- tetragonal LiScO2 (001) surface (space group P41212, no. 92), 4.9 Å film: DFT (r2SCAN) conduction band minimum below the vacuum level 1.4 eV
- rhombohedral ordered In0.5Ga0.5P0.5Sb0.5 (11-20) surface (space group R3m, no. 160), 8.4 Å film: DFT-PBEsol conduction band minimum below the vacuum level 4.0 eV
- rhombohedral MoSeTe (space group R3m, no. 160), two-dimensional structure, 2 layers: DFT (LDA) (remark: doubtful) conduction band minimum below the vacuum level 3.7 eV
- orthorhombic Li2PdO2 (010) surface (space group Immm, no. 71), 5.7 Å film: DFT (r2SCAN) conduction band minimum below the vacuum level 2.9 eV